DFT results

[r2SCAN+rVV10] AlAs (110) (F-43m) on ZnCr2O4 (110) (Fd-3m): ideal work of separation = 1.87 J/m^2, minimum interfacial distance = 1.83 Å, interface dipole potential step ΔV = 0.44 eV
[HSE06 + spin-orbit coupling] interface of In0.125Ga0.875As0.0625Sb0.9375 with GaSb, pseudomorphic on GaSb(110): ΔEc (GaSb relative to In0.125Ga0.875As0.0625Sb0.9375) = 0.156 eV, ΔEv (In0.125Ga0.875As0.0625Sb0.9375 relative to GaSb) = 0.019 eV, computed band gap Eg of In0.125Ga0.875As0.0625Sb0.9375 = 0.419 eV, computed band gap Eg of GaSb = 0.593 eV
[r2SCAN+rVV10 with HSE06 band edges] PaN (111) (Fm-3m) contact on SiC2N4 (111) (Pn-3m) (remark: this method failed a lab check: a barrier's change between two metals on one substrate): ΦBn = 1.94 eV, ΦBp = 3.62 eV
[r2SCAN+rVV10] P63/mmc Sr(10-10) on R-3m CuGaO2(01-12): minimum interfacial distance = 2.34 Å, interface dipole potential step ΔV = -1.20 eV